Simulation summary

BaRuV2O8(10-10) surface [P-3m1, No. 164], 9.5 Å thick film
functional: HSE06
total magnetic moment per atom: 0.17 Bohr magnetons per atom

FeCoHfSi2(1 0 0) surface [I-4m2, No. 119], 3.8 Å thick film
functional: HSE06
total magnetic moment per atom: 0.60 Bohr magnetons per atom

Co2Pt, film, in (001) orientation,, thickness ~11 Å, Ni replacing the outermost Co atoms
functional: PBEsol
total magnetic moment per atom: 1.15 Bohr magnetons per atom

Mn2Ir2Ni5 [C2/m, No. 12]
functional: PBEsol
total magnetic moment per atom: 0.62 Bohr magnetons per atom

MnSc2FeO6 [R-3, No. 148]
functional: LAK
remark: not the ground state
total magnetic moment per atom: 0.70 Bohr magnetons per atom

Gd2O3, (11-20) film, about 7 Å thick
functional: PBEsol
total magnetic moment per atom: 2.80 Bohr magnetons per atom

TiRh2, film, in (010) orientation,, thickness ~12 Å, Mn replacing the outermost Ti atoms
functional: PBEsol
total magnetic moment per atom: 0.57 Bohr magnetons per atom

ErSF [P4/nmm, No. 129]
functional: r2SCAN
remark: not the ground state
total magnetic moment per atom: 1.00 Bohr magnetons per atom

tolbachite (CuCl2) [C2/m, No. 12], two-dimensional structure, layer number N = 1
functional: PBEsol+D3(BJ)
total magnetic moment per atom: 0.00 Bohr magnetons per atom

Fr2MoOCl5(1 0 0) surface [I4mm, No. 107], 14.5 Å thick film
functional: r2SCAN+D3(BJ)-ATM
total magnetic moment per atom: 0.11 Bohr magnetons per atom

Co5Pd3 [P3m1], (11-20) surface, 6.5 Å film
functional: PBEsol
total magnetic moment per atom: 1.26 Bohr magnetons per atom

Zn2Cr3O8 [C2/m, No. 12]
functional: HSE06
total magnetic moment per atom: 0.46 Bohr magnetons per atom